First-principles data

* Ru3Cu3Al2 in R-3m, point defect Ru_Cu^× (next to 2 Cu and 6 Ru), 32-atom cell: DFT-PBE near-Fermi-level density of states (DOS, window half-width ≈ 0.4 eV) 0.701 states/eV per atom
* Co2NiSi6 in Immm, point defect Cu_Co, 25% Cu: DFT-PBE near-Fermi-level density of states (DOS, window half-width ≈ 0.4 eV) 0.206 states/eV per atom
* Fe4Pt5Ni7 in P-4m2, point defect Ag_Pt (next to 4 Fe and 8 Ni), 10% Ag: DFT-PBEsol near-Fermi-level density of states (DOS, window half-width ≈ 0.4 eV) 0.909 states/eV per atom, spin polarization near E_F -53.06 %, net magnetic moment of the simulation cell (spin only) 37.47 μB, largest local magnetic moment (spin contribution) 3.072 μB
* MoAs in P63/mmc, point defect N_i^×, 32-atom cell: DFT-PBEsol near-Fermi-level density of states (DOS, window half-width ≈ 0.4 eV) 0.462 states/eV per atom
* 2H-TaS2 in P63/mmc: PBE+D3(BJ) (remark: doubtful) near-Fermi-level density of states (DOS, window half-width ≈ 0.4 eV) 0.616 states/eV per atom
* rock-salt HfC in Fm-3m, Cl substituting for C, 1 in 16: revPBE near-Fermi-level density of states (DOS, window half-width ≈ 0.4 eV) 0.200 states/eV per atom
* V2H in I41/amd, point defect N_H, 12.5% N: DFT-PBEsol near-Fermi-level density of states (DOS, window half-width ≈ 0.4 eV) 0.619 states/eV per atom
* Ir2P in Fm-3m: DFT-PBE near-Fermi-level density of states (DOS, window half-width ≈ 0.4 eV) 0.348 states/eV per atom